First-principles data

The reaction [C5H7O2]* + Ru(EtCp)(NC4H4) → EtCp* + [C5H7O2]Ru(NC4H4) (Ru(EtCp)(NC4H4) = (ethylcyclopentadienyl)(pyrrolyl)ruthenium) at a full inhibitor layer of acetylacetone (enol) (bound by Hacac + NH2* → C5H7O2* + NH3; 3.4 per nm²) on amorphous Si3N4 with surface densities of 4.3 NH2 and 4.3 NH per nm² (1.16 nm² slab cell, gas phase at 10 Pa) was studied in transition-state theory on rev-vdW-DF2//r²SCAN+rVV10 (remark: not checked against measurements; from a constrained structure, not a true saddle; its edge-sharing tetrahedra may be unusually reactive; one patch of a glass that a learned potential made; the slab has a lower form; with estimated vibrations), where its log10 of the rate constant of the reaction from the adsorbed state in s⁻¹ (250 °C) equals -57.5.

The reaction MoCl5 → MoCl4* + Cl* at a full inhibitor layer of 3-hexyne (bound by hexyne + H* → C6H11*; 2.5 per nm²) on amorphous HfO2 with 6.7 OH per 100 Å² of surface (1.19 nm² slab cell, gas phase at 10 Pa) was studied in transition-state theory on optB88-vdW//r²SCAN+rVV10 (remark: not checked against measurements; an unconfirmed saddle; includes a rearrangement of the surface; one patch of a glass that a learned potential made; the adsorbed precursor is ionized, so this holds only at about one per cell; with estimated vibrations), where its log10 of the rate constant of the reaction from the adsorbed state in s⁻¹ (400 °C) equals 3.4.

Within transition-state theory on rev-vdW-DF2//r²SCAN+rVV10, the reaction Mo(C6H6)2 → C12H11Mo* + H* (by C-H scission, with the H going to the surface's N) on clean TiN (100) facet (1.16 nm² slab cell, gas phase at 10 Pa) (remark: this method missed its lab check on sticking probabilities; with estimated vibrations) is found to have a log10 of the rate constant of the reaction from the adsorbed state in s⁻¹ (250 °C) of 2.5.

The reaction Ru(tmm)(CO)3 → Ru(tmm)(CO)2* + CO (Ru(tmm)(CO)3 = tricarbonyl(trimethylenemethane)ruthenium) at a full inhibitor layer of (dimethylamino)trimethylsilane (bound by SiMe3(NMe2) + H* → SiC3H9* + C2H7N; 2.8 per nm²) on Cu2O(100) with 5.6 bridging OH per nm² (a model of copper's native oxide) (1.43 nm² cell, gas at 10 Pa) was studied in transition-state theory on rev-vdW-DF2//r²SCAN+rVV10 (remark: not checked against measurements; from a constrained structure, not a true saddle; with estimated vibrations), where its log10 of the rate constant of the reaction from the adsorbed state in s⁻¹ (250 °C) equals -26.0.